* HfZrV2S4Se4 (C2/m): rev-vdW-DF2 density ρ 5.379 g/cm^3, average nearest-neighbor distance 2.484 angstrom, a 24.04 angstrom, unit cell dimension b 3.495 angstrom, lattice parameter c 6.197 angstrom, angle between the a and c axes of the conventional cell 104.7 degrees
* In₂TiFCl₄ (P4/mmm): DFT-HSE06 density ρ 3.229 g/cm^3, average nearest-neighbor distance 2.540 angstrom, a 7.556 angstrom, lattice parameter c 3.948 angstrom, average nearest-neighbor distance at the 16-coordinate In site 3.697 angstrom
* Sn3Te4 (R-3m): r2SCAN+rVV10 density ρ 6.250 g/cm^3, average nearest-neighbor distance 2.938 angstrom, a 4.197 angstrom, lattice parameter c 45.28 angstrom, average nearest-neighbor distance at the 6-coordinate Sn site 3.054 angstrom
* Ga₃AlSbAs₃ (P3m1): DFT-r2SCAN density ρ 4.977 g/cm^3, average nearest-neighbor distance 2.484 angstrom, a 4.082 angstrom, lattice parameter c 13.47 angstrom, average nearest-neighbor distance at the 4-coordinate Sb site 2.588 angstrom
* CsKGe2P2 (P3m1): DFT-r2SCAN density ρ 3.885 g/cm^3, average nearest-neighbor distance 2.760 angstrom, a 3.804 angstrom, lattice parameter c 12.94 angstrom, average nearest-neighbor distance at the 3-coordinate P site 2.463 angstrom
* KBiNb₂O₆ (I4̄2m): DFT-r2SCAN density ρ 6.789 g/cm^3, average nearest-neighbor distance 2.148 angstrom, a 5.657 angstrom, lattice parameter c 8.101 angstrom, average nearest-neighbor distance at the 12-coordinate Bi site 2.843 angstrom
* Au₂GeO₃ (P2₁/m): rev-vdW-DF2 density ρ 10.01 g/cm^3, average nearest-neighbor distance 1.931 angstrom, a 2.841 angstrom, unit cell dimension b 9.896 angstrom, lattice parameter c 6.073 angstrom, angle between the a and c axes of the conventional cell 90.32 degrees
* Hf6CuTe2 (P-62m): DFT-r2SCAN density ρ 12.42 g/cm^3, average nearest-neighbor distance 2.801 angstrom, a 7.551 angstrom, lattice parameter c 3.762 angstrom, Hf-site bond distance averaged over the first neighbor shell 3.107 angstrom
* Ti₂RhCu₃Al₂ (P3m1): DFT-r2SCAN density ρ 6.451 g/cm^3, average nearest-neighbor distance 2.499 angstrom, a 4.122 angstrom, lattice parameter c 7.754 angstrom, average nearest-neighbor distance at the 14-coordinate Ti site 2.844 angstrom
* Ge₄SnO₅ (I4): DFT-r2SCAN density ρ 5.239 g/cm^3, average nearest-neighbor distance 1.923 angstrom, a 8.056 angstrom, lattice parameter c 4.779 angstrom, average nearest-neighbor distance at the 6-coordinate Ge site 2.473 angstrom
* Y₂Ga₄AlInN₈ (Amm2): DFT-r2SCAN density ρ 5.546 g/cm^3, average nearest-neighbor distance 1.988 angstrom, a 6.793 angstrom, unit cell dimension b 6.718 angstrom, lattice parameter c 9.324 angstrom, average nearest-neighbor distance at the 4-coordinate In site 2.130 angstrom
* Ag2Zn2AlGaS6 (P1): DFT-HSE06 density ρ 4.177 g/cm^3, average nearest-neighbor distance 2.314 angstrom, a 6.762 angstrom, unit cell dimension b 6.767 angstrom, lattice parameter c 6.840 angstrom, average nearest-neighbor distance at the 4-coordinate S site 2.399 angstrom
* WIrNi₄ (F4̄3m), -1.5% (001) biaxial strain: DFT-r2SCAN density ρ 14.76 g/cm^3, average nearest-neighbor distance 2.410 angstrom, shortest Ni–neighbor distance in the first coordination shell 2.276 angstrom, maximum distance from Ni to its first-shell neighbors 2.312 angstrom, εzz (z normal to the (001) plane) 1.345 %
* InSb₄Se₇ (P3̄m1): r2SCAN+rVV10 density ρ 5.964 g/cm^3, average nearest-neighbor distance 2.833 angstrom, a 4.052 angstrom, lattice parameter c 22.61 angstrom, Se-site bond distance averaged over the first neighbor shell 2.896 angstrom
* Cu₂Al (I4/mmm): DFT-r2SCAN density ρ 6.934 g/cm^3, average nearest-neighbor distance 2.521 angstrom, a 3.005 angstrom, lattice parameter c 8.173 angstrom, average nearest-neighbor distance at the 8-coordinate Cu site 2.522 angstrom
* CaYZn₂Ga₂ (P3̄m1): DFT-r2SCAN density ρ 5.295 g/cm^3, average nearest-neighbor distance 2.744 angstrom, a 4.400 angstrom, lattice parameter c 7.467 angstrom, average nearest-neighbor distance at the 14-coordinate Ca site 3.327 angstrom
* Cr₃Re₄ (I4/mmm): DFT-r2SCAN density ρ 16.07 g/cm^3, average nearest-neighbor distance 2.537 angstrom, a 2.960 angstrom, lattice parameter c 21.26 angstrom, average nearest-neighbor distance at the 14-coordinate Re site 2.779 angstrom
* Nb₅Ta₄Co (P4/mmm): DFT-r2SCAN density ρ 12.02 g/cm^3, average nearest-neighbor distance 2.799 angstrom, a 3.254 angstrom, lattice parameter c 16.27 angstrom, Ta-site bond distance averaged over the first neighbor shell 2.955 angstrom
* Pd2Cd (P63/mmc): DFT-r2SCAN (remark: doubtful) density ρ 10.84 g/cm^3
* Ti₂FeIr₂PdZn₂ (P4̄m2): DFT-PBEsol density ρ 11.89 g/cm^3, average nearest-neighbor distance 2.571 angstrom, a 4.204 angstrom, lattice parameter c 6.111 angstrom, average nearest-neighbor distance at the 14-coordinate Zn site 2.771 angstrom
* Ca₈Zn₆AlCd (Cmmm): DFT-r2SCAN density ρ 3.529 g/cm^3, average nearest-neighbor distance 3.169 angstrom, average nearest-neighbor distance at the 8-coordinate Al site 3.203 angstrom
* RhCo₃Ni₂ (Amm2): DFT-r2SCAN density ρ 9.720 g/cm^3, average nearest-neighbor distance 2.463 angstrom, a 4.082 angstrom, unit cell dimension b 2.563 angstrom, lattice parameter c 12.97 angstrom, average nearest-neighbor distance at the 12-coordinate Rh site 2.544 angstrom
* Fr3CuAg2Bi2 (C2/m), C2/m order with 33% unlike pairs: DFT-PBEsol density ρ 7.566 g/cm^3, average nearest-neighbor distance 3.144 angstrom, a 11.54 angstrom, unit cell dimension b 6.744 angstrom, lattice parameter c 15.98 angstrom, angle between the a and c axes of the conventional cell 105.3 degrees
* Hg₂PbSiAs₄ (I4̄2m): DFT-r2SCAN density ρ 7.161 g/cm^3, average nearest-neighbor distance 2.495 angstrom, a 5.990 angstrom, lattice parameter c 12.10 angstrom, average nearest-neighbor distance at the 4-coordinate Pb site 2.788 angstrom